Formula; Space group; Case; Functional; Result
IrPtAl4; C2/m, No. 12; -; r2SCAN+SOC; electronic DOS in a window of about ±0.2 eV centered on the Fermi energy 0.242 states/eV per atom
ordered Si0.5Ge0.25Sn0.25; P3m1, No. 156; under biaxial strain of -2% in the (10-10) plane; r2SCAN meta-GGA; "electronic DOS in a window of about ±0.2 eV centered on the Fermi energy 0.092 states/eV per atom; strain energy Es 10.55 meV/atom; half-trace of the in-plane stress tensor (compression negative) -3.475 GPa"